compound; space group; system; functional; remark; result
antiperovskite Sr3GeO; Pnma; uniaxially strained by +2.4% along [010]; GW (G₀W₀@r2SCAN); doubtful: the k-mesh, or the interpolation on it, may be too coarse; theoretical VBM–CBM gap 0.81 eV
Y2Co3RuGe4; P-4m2; -; SCAN; doubtful; magnetic moment per atom 0.09 μB per atom
Zn2HfPbO6; R3; -; SevenNet-0 (machine-learned potential); -; K0 141 GPa
SrYAuS3; Cmcm; -; MACE-MPA-0+D3(BJ) (machine-learned potential); -; lowest Γ-point phonon frequency excluding acoustic modes (imaginary reported as negative) 28.84 cm⁻¹